Computed values

hydroxyl-covered wurtzite-type ZnO(0001) bearing 5.6 bridge-bonded OH groups per square nanometer, surface Zn atom (bonded to 3 O, and to N of the adsorbate; 0.7 Å below the adsorbate-free surface's top heavy atom) beside the adsorbed product of the step O-H* + Hf(NMe2)4 → O-Hf(NMe2)3* + HNMe2, areal coverage of 0.92 per square nanometer
functional: r2SCAN on r2SCAN+rVV10 geometries
remark: the slab has an unscreened polarization field; the product may have lower forms
Bader charge of Zn (ground state): 1.33 e
Bader charge of Zn (with the core hole, counting its charge): 1.87 e

monoclinic indium gallium zinc oxide (P2/m), defect pair of H in an interstitial position and a vacant O site, Ga and Zn ordered in rows, charge +1, on the O site with 2 Ga at 1.88 to 2.15 Å and 2 Zn at 1.97 Å, atom: Zn with 4 O at 1.96 to 2.20 Å, 2.0 Å from the defect
functional: r2SCAN
Bader charge of Zn (ground state): 1.27 e
change in the Bader charge of Zn (from the perfect crystal): -0.06 e